First-principles data

r2SCAN+U predicts that Cu2Ni2O5 (P-3m1) has a net magnetization of 0.0 Bohr magnetons per atom.

r2SCAN predicts that Mn2SiO4 (Fddd) has a net magnetization of 0.0 Bohr magnetons per atom.

r2SCAN gives GeRu2O5 (Pmn2_1) a net magnetization of 0.0 Bohr magnetons per atom.

r2SCAN predicts that Co3Ni24Ge5 (Pm-3m) has a net magnetization of 0.5 Bohr magnetons per atom.